Calculated properties

| compound | symmetry | system | functional | remark | substitutional energy [eV] |
|---|---|---|---|---|---|
| Al3Ti10Sb3 | P-62m | substitutional cadmium impurity at the antimony site, 1 out of 6 | PET-MAD-S 1.6 (machine-learned potential) | - | 2.2 |
| CaAsSe3 | P1 | Sb substituting for Se (site 4 of 6), 1 in 18 | DFT (PBEsol) | - | 1.1 |
| hexagonal Ti5Si3 | - | substitutional bismuth impurity at the silicon site, 1 out of 18 | MACE-MPA-0 (machine-learned potential) | - | 2.3 |
| Pd7ZnSb2As2 | C2/m | In substituting for Zn, 1 in 4 | DFT (PBEsol) | - | -0.6 |
| Pd4Sr2PSb3 | P-4m2 | substitutional cadmium impurity at the antimony site (4-fold site), 1 out of 12 | r2SCAN+SOC | doubtful: it includes the strain energy of another functional's geometry | 0.6 |
| paramelaconite (Cu4O3) | - | substitutional chromium impurity at the copper site (2-fold site), 1 out of 16 | r2SCAN meta-GGA | - | -0.3 |
| AlCoSi | P21/m | substitutional copper impurity at the cobalt site, 1 out of 12 | DFT (PBEsol) | - | 1.3 |
| Cd3MgTe4 | P-43m | substitutional sulfur impurity at the tellurium site, 1 out of 16 | BLYP | doubtful: it includes the strain energy of another functional's geometry | -0.3 |
| ilmenite-type MgGeO3 | - | substitutional lutetium impurity at the magnesium site, 1 out of 8 | AM05 | doubtful: it includes the strain energy of another functional's geometry | 0.5 |
| AuPtCa2 | P4/mmm | substitutional palladium impurity at the gold site, 1 out of 8 | HSE06 hybrid DFT | - | -0.1 |
| rocksalt ZrC | - | substitutional rhodium impurity at the zirconium site, 1 out of 16 | DFT (PBEsol) | - | 4.5 |
| Ru2YGe2 | I4/mmm | substitutional silicon impurity at the germanium site, 1 out of 10 | PET-OMAD-S (machine-learned potential) | - | -0.7 |
| NiMgO2 | Pmmm | substitutional copper impurity at the nickel site, 1 out of 8 | DFT (PBEsol) | - | 0.5 |
| Cu2O | Pn-3m | P substituting for Cu, 1 in 32 | r2SCAN+rVV10 | - | 1.6 |
| rhombohedral LaAlO3 | R-3c | Hg substituting for Al, 1 in 14 | DFT (PBEsol) | - | 10.8 |
| CrB-type NbB | Cmcm | substitutional iridium impurity at the niobium site, 1 out of 14 | r2SCAN+SOC | doubtful: it includes the strain energy of another functional's geometry | 2.0 |
| Bi2Se3O10 | C2/c | P substituting for O (site 4 of 5), 1 in 20 | N12 | doubtful: it includes the strain energy of another functional's geometry | 4.2 |
| linzhiite (FeSi2) | - | substitutional beryllium impurity at the silicon site, 1 out of 16 | r2SCAN meta-GGA | - | -0.1 |
| NbRu2Al | Fm-3m | Mo substituting for Nb, 1 in 8 | DFT (PBEsol) | - | 1.3 |
| scheelite-type BaWO4 | I41/a | Rb substituting for Ba, 1 in 4 | r2SCAN meta-GGA | - | 5.9 |
| beta-W | - | substitutional lithium dopant (12-fold site), 1 out of 32 | DFT (PBEsol) | doubtful | 2.0 |
| CaCsP | P4/nmm | substitutional scandium impurity at the calcium site, 1 out of 8 | r2SCAN meta-GGA | - | 0.7 |
| AlGa5P4As2 | Pm | substitutional nitrogen impurity at the phosphorus site (site 1 of 4), 1 out of 8 | DFT (PBEsol) | - | 1.1 |
| Rh2PtAl | I-4m2 | Ge substituting for Al, 1 in 8 | BEEF-vdW | doubtful: it includes the strain energy of another functional's geometry | 1.3 |